DFT results

r²SCAN run on Ti6C5O (space group C2/m) finished: mean Bader charge on titanium atoms = 1.80 e, mean Bader charge on carbon atoms = -1.88 e, mean Bader charge on oxygen atoms = -1.42 e